Computed values

Q: What does DFT (PBE) give for a bcc elemental iron(001) slab in Im-3m (slab thickness = 8.5 Å)?
A: The spin polarisation near the Fermi level is -38.24 % and the largest spin moment on one atom is 2.953 μB.

Task: estimate the DFT (PBE) result for a (111) film of FeNi3 (~8 Å thick, outermost Ni replaced by Co) (remark: doubtful).
Answer: spin polarisation near the Fermi level -74.73 %

Task: estimate the DFT (PBEsol) result for a (110) film of iron platinum (FePt) (slab thickness ca. 11 Å, Miller indices {100} in the underlying cubic lattice, Si substitution at the outermost Fe positions) (remark: doubtful).
Answer: spin polarisation near the Fermi level -23.76 %

Q: What does vdW-DF2 give for Co substituting for Ni in NiIrGe in P4/nmm (25% Co)?
A: The spin polarisation near the Fermi level is -13.56 %, the net spin moment of the cell is 1.692 μB and the largest spin moment on one atom is 1.012 μB.

Task: estimate the optB88-vdW result for a hexagonal CuNi(11-20) slab in P-6m2 (slab thickness = 7.4 Å) (remark: doubtful).
Answer: spin polarisation near the Fermi level -56.24 % and largest spin moment on one atom 0.518 μB

Task: estimate the DFT (PBEsol) result for a (110) slab of cubic nickel monoxide (NiO) in Fm-3m (slab thickness = 5.8 Å) (remark: not the ground state; doubtful).
Answer: spin polarisation near the Fermi level -72.41 % and largest spin moment on one atom 1.095 μB

Task: estimate the DFT (PBE) result for NaCrN2 in I-42d (remark: doubtful).
Answer: spin polarisation near the Fermi level 45.37 %

Task: estimate the DFT (PBEsol) result for L21 Co2MnSi (remark: doubtful: the average over energy may be far from the value at the Fermi level itself, and can even change the other way).
Answer: spin polarisation near the Fermi level 57.78 %

Task: estimate the DFT (PBE) result for Mn2AsPO8 in Amm2 (remark: doubtful: the average over energy may be far from the value at the Fermi level itself, and can even change the other way).
Answer: spin polarisation near the Fermi level 99.39 %

Task: estimate the DFT (PBE) result for a (001) film of Al12Ta (~8 Å thick, outermost Al replaced by Ti).
Answer: spin polarisation near the Fermi level 19.35 % and largest spin moment on one atom 0.476 μB

Task: estimate the optB88-vdW result for Sr substituting for Ba in 2H-BaCoO3 in P63/mmc (25% Sr).
Answer: spin polarisation near the Fermi level -70.80 %, net spin moment of the cell 4 μB and largest spin moment on one atom 0.782 μB

Task: estimate the DFT (PBE) result for a (100) slab of tetragonal lithium iron arsenide (LiFeAs) in P4/nmm (slab thickness = 5.7 Å).
Answer: spin polarisation near the Fermi level -23.79 % and largest spin moment on one atom 1.827 μB

Task: estimate the DFT (PBEsol) result for an orthorhombic CoFe3(010) slab in Cmmm (slab thickness = 4.0 Å).
Answer: spin polarisation near the Fermi level -55.55 % and largest spin moment on one atom 2.681 μB

Q: What does DFT (LDA) give for a neutral O vacancy (Vac(O)) (next to 1 Sn and 2 V) in orthorhombic SnVO4 in Cmmm (24-atom simulation cell)?
A: The spin polarisation near the Fermi level is 89.21 %, the net spin moment of the cell is 5.975 μB and the largest spin moment on one atom is 1.388 μB.

Task: estimate the DFT (PBEsol) result for TaNb2Co3Ge2Si in Amm2.
Answer: spin polarisation near the Fermi level -3.12 %, largest spin moment on one atom 0.379 μB and energy of mixing from Nb3Co3Ge2Si and Ta3Co3Ge2Si in the P-62m structure -1.414 meV/atom

Q: What does PW91 give for a (111) film of PtFe3 (~9 Å thick, outermost Fe replaced by Mn) (remark: doubtful)?
A: The spin polarisation near the Fermi level is -56.00 %.

Task: estimate the DFT (PBEsol) result for a tetragonal MnMgGe(001) slab in P4/nmm (slab thickness = 12.9 Å) (remark: doubtful).
Answer: spin polarisation near the Fermi level -34.93 %

Q: What does DFT (r2SCAN) give for Heusler SnCo2Ti in Fm-3m (remark: doubtful: the average over energy may be far from the value at the Fermi level itself, and can even change the other way)?
A: The spin polarisation near the Fermi level is 89.48 %.

Q: What does DFT (LDA) give for a L12 Fe3Al(111) slab (slab thickness = 6.2 Å) (remark: doubtful)?
A: The spin polarisation near the Fermi level is -62.43 %.

Q: What does PW91 give for a tetragonal MnCoKAs2(100) slab in I-4m2 (slab thickness = 5.7 Å) (remark: doubtful)?
A: The spin polarisation near the Fermi level is 4.65 %.

Task: estimate the DFT (LDA) result for a neutral Sr vacancy (V(Sr)) in cubic CoFeSr2O6 in Fm-3m (40-atom simulation cell).
Answer: spin polarisation near the Fermi level -42.20 % and largest spin moment on one atom 2.303 μB

Task: estimate the DFT (PBE) result for N-site C (C(N)) (next to 3 V) in hexagonal V3Al3N8 in P-6 (doped with 12.5% carbon).
Answer: spin polarisation near the Fermi level -1.00 %

Task: estimate the WC result for an orthorhombic SnMnCu2(001) slab in Cmcm (slab thickness = 8.6 Å) (remark: doubtful).
Answer: spin polarisation near the Fermi level -14.92 %

Q: What does DFT (PBEsol) give for a neutral Fe vacancy (V(Fe)) (site 3 of 3) in hexagonal RuFe7 in P-6m2 (24-atom simulation cell) (remark: doubtful)?
A: The spin polarisation near the Fermi level is 2.65 %, the net spin moment of the cell is 5.857 μB and the largest spin moment on one atom is 1.250 μB.

Task: estimate the DFT (PBE) result for a (110) film of TlAgTiMg (~10 Å thick, outermost Tl replaced by In).
Answer: spin polarisation near the Fermi level 23.86 % and largest spin moment on one atom 0.844 μB

Task: estimate the DFT (LDA) result for triclinic MnSb2Se4 in P-1 (remark: not the ground state; doubtful).
Answer: spin polarisation near the Fermi level 50.03 %

Task: estimate the DFT (LDA) result for a sheet of monoclinic CrTiTe4 in C2/m (1-layer-thick film) (remark: doubtful).
Answer: spin polarisation near the Fermi level 32.74 %

Task: estimate the PBE+rVV10L result for tetragonal Ni3Pd in P4/mmm (remark: doubtful: the average over energy may be far from the value at the Fermi level itself, and can even change the other way).
Answer: spin polarisation near the Fermi level -64.19 %

Task: estimate the PBE+D3(BJ) result for a sheet of monoclinic VHfS4 in C2/m (1-layer-thick film).
Answer: spin polarisation near the Fermi level 89.68 % and largest spin moment on one atom 0.961 μB

Q: What does rev-vdW-DF2 give for P substituting for Te (site 1 of 3) in MoVSeTe3 in P3m1 (1 in 12)?
A: The spin polarisation near the Fermi level is -15.90 %, the net spin moment of the cell is 3.2 μB and the largest spin moment on one atom is 0.796 μB.

Q: What does DFT (PBEsol) give for tetragonal CuCeSb2 in P4/nmm?
A: The spin polarisation near the Fermi level is 64.13 % and the largest spin moment on one atom is 0.423 μB.

Task: estimate the DFT (LDA) result for rhombohedral VHfH4 in R-3m.
Answer: spin polarisation near the Fermi level 2.69 %